Formula  Space group  Functional  Remark  Volume [Å³ per atom]
CrPt2CoO4  C2/m  SevenNet-0 (machine-learned potential)  doubtful: it relaxed to a cell whose proportions differ from the given one's by over 8%  11.9